Computed values

r²SCAN+SOC run on Ag₂Ca₃Zn [P4/mmm], (101) slab, film thickness 6.9 Å finished: WF = 3.09 eV